Simulation summary

crystal & space group & case & method & remark & result \\
\hline
the reaction Cu(hfac)2* → Cu(hfac)* + hfac* on Al-terminated θ-CuAl2(001) precovered with 2.7 CH3 per nm² & - & 1.83 nm² cell, hfac: hexafluoroacetylacetonate & rev-vdW-DF2 & the saddle has no imaginary mode on a rigid slab; the surface itself rearranges & Cu-O distance in the transition state (breaking bond) 2.86 Å; net Bader charge on the adsorbate in the transition state -5.11 e; zero-point correction to the forward barrier -0.01 eV \\
decomposition of adsorbed SiHN(CH$_{3}$)$_{2}$ to adsorbed N(CH$_{3}$)$_{2}$ and adsorbed SiH on the Mo(321) surface & - & - & RPBE//rev-vdW-DF2 & not checked against measurements & reaction energy (each species adsorbed separately) -0.80 eV \\
hydroxylated α-Al2O3(0001), with 15.3 bridging OH per nm² & - & Ga atom (bonded to 3 Cl, and to O of the surface) of intact adsorbed GaCl3, coverage 0.73 per nm² & r²SCAN+rVV10 & - & shortest bond length Ga-Cl 2.17 Å; longest bond length Ga-Cl 2.19 Å; bond length Ga-O (to the surface) 1.91 Å; height above the adsorbate-free surface's top heavy atom 2.1 Å \\
tBuNH2 adsorbed on bare Ir(111) & - & adsorbed without dissociation, 0.98/nm² & r²SCAN+rVV10 & - & deformation energy of the surface 0.10 eV; deformation energy of the adsorbate 0.10 eV; interaction energy of the deformed adsorbate and surface -1.94 eV; nonlocal dispersion term of the adsorption energy -0.53 eV \\
the gas-phase dissociation C5Me5 → C10H14 (SMILES C=C1C(C)=C(C)C(C)=C1C) + H & - & parent molecule: pentamethylcyclopentadienyl radical & CCSD(T)//ωB97X-D3(BJ) & not checked against measurements & bond dissociation energy at 0 K 2.07 eV \\
Cl-terminated Si(100)-(2×1), one Cl per dimer atom & - & etch step (*Si)2GeCl2 + HCl(g) → (*Si)GeCl3 + *SiH (HCl breaking the Ge-Si back bond; once the site has reacted with 1 Cl2; Ge in place of the reacting Si atom), 1.18 nm² surface cell & transition-state theory on r²SCAN+rVV10 & this method missed its lab check on barriers; a lower path may exist; includes the strain of a crowded layer & log10 of the rate of crossing the barrier in s⁻¹ (from the gas at 1 Torr, per free site, 25 °C) -20.4; log10 of the rate of crossing the barrier in s⁻¹ (from the gas at 1 Torr, per free site, 250 °C) -10.6; log10 of the rate of crossing the barrier in s⁻¹ (from the gas at 1 Torr, per free site, 600 °C) -5.3; log10 of the rate constant of crossing the barrier in s⁻¹ (from the adsorbed state, 25 °C) -15.6; log10 of the rate constant of crossing the barrier in s⁻¹ (from the adsorbed state, 250 °C) -4.3; log10 of the rate constant of crossing the barrier in s⁻¹ (from the adsorbed state, 600 °C) 1.8 \\
coherently strained GaP on (001) silicon & - & Si atom (bonded to 4 Si at 2.35 to 2.36 Å; 8.1 Å into the Si from the interface) in a stack & PBEsol ΔSCF on HSE06 geometries & atoms' shifts narrowly missed their lab check; one small model of the interface; the frozen core made Si's shifts 12% too large in test molecules & core-level Si 2p binding-energy shift (relative to the mean line inside the Si) 0.00 eV; initial-state part of the Si 2p shift (relative to the mean line inside the Si) 0.00 eV; final-state (screening) part of the Si 2p shift (relative to the mean line inside the Si) 0.00 eV \\
electron-induced loss of a singly charged chlorine cation from gas-phase GaCl$_{2}$(NH$_{2}$) leaving neutral GaCl(NH$_{2}$) and 2 free electrons & - & - & ωB97M-V//ωB97X-D3(BJ) & not checked against measurements & thermochemical threshold energy at 0 K 17.33 eV \\
a-InGaZnO (In:Ga:Zn = 1:1:2) & - & O atom (bonded to 1 In, 1 Ga and 1 Zn; to 1 In, 1 Ga and 2 Zn without the defect; 2.06 Å from the defect) at interstitial H (charge +1; as a hydroxyl; nearest metals In at 2.5 Å, Zn at 2.5 Å, Zn at 2.5 Å, Ga at 2.9 Å and In at 3.2 Å) & DFT (r2SCAN) & not checked against measurements; a learned potential made the glass; without the cell's charged background, about 0.2 eV higher per unit of positive charge; with the core hole its sign may differ & initial-state O 1s binding-energy shift (relative to its element's mean in the defect-free film) 0.21 eV; initial-state O 1s binding-energy shift (relative to the same atom without the defect) -0.10 eV \\
unimolecular decomposition of the free VO$_{2}$F cation to F + VO$_{2}$⁺ & - & - & ωB97M-V//ωB97X-D3(BJ) & not checked against measurements; the double hybrid and the other functionals disagree & dissociation energy at 0 K 2.89 eV \\
orthorhombic NiSi & No. 62 & isolated [100] nanowire with a diameter of 1.19 nm, made, 48 atoms per unit cell, composition Ni$_{24}$Si$_{24}$ & DFT (r2SCAN) & - & density of states at the Fermi level 0.431 states/(eV atom) \\
reaction Ir(Me-amd)(CO)2* → Ir(CO)2* + Me-amd* on Si-terminated IrSi(011) (axes b < a < c) & - & Me-amd: N,N'-dimethylacetamidinate & rev-vdW-DF2 & - & Ir-N distance in the transition state (breaking bond) 2.69 Å; magnitude of the transition state's imaginary frequency (rigid slab) 64 cm-1; net Bader charge on the adsorbate in the transition state -1.43 e; zero-point correction to the forward barrier -0.02 eV \\